Crystal, System, Functional, Remark, Initial-state indium 1s core-electron binding energy minus its mean value in the film without defects [eV], Initial-state In 1s core-level binding energy shift relative to the same atom in the defect-free structure [eV]
amorphous oxide of In and Ga in the atomic ratio 2:1, "In atom (bonded to 5 O; 3.90 Å from the defect) at an O vacancy (charge 0; the missing O was bonded to 2 In and 1 Ga; nearest metals In at 1.7 Å, Ga at 1.9 Å, In at 2.4 Å, In at 3.4 Å and In at 3.4 Å)", r2SCAN, not checked against measurements; a learned potential made the glass; it may ionize in a larger cell; with the core hole its sign may differ, 0.34, 0.01
amorphous oxide with a metal composition of In:Ga:Zn = 4:1:1, "In atom (bonded to 6 O; to 7 O without the defect; 2.60 Å from the defect) at an O vacancy holding two H (charge +2; as one H on metal and a hydroxyl; the missing O was bonded to 3 In and 1 Zn; nearest metals In at 2.1 Å, In at 2.3 Å, Zn at 2.3 Å, In at 2.6 Å and Ga at 3.3 Å)", r2SCAN, "not checked against measurements; a learned potential made the glass; without the cell's charged background, about 0.2 eV higher per unit of positive charge; with the core hole its sign may differ", 0.31, 0.27